When Tl<sub>2</sub>NpF<sub>6</sub> [Cmcm, #63] is calculated with r2SCAN meta-GGA, the cell volume per atom is 17.4 Å3/atom.
We ran r2SCAN meta-GGA on Li2PtO2 [Immm] (no spin) and found that its cell volume per atom is 10.4 Å3/atom.
When KNaO [Cmcm, #63] is calculated with r2SCAN+rVV10, the cell volume per atom is 18.1 Å3/atom.
We ran DFT (PBE) on TaOsB [Pnma] and found that its cell volume per atom is 12.6 Å3/atom.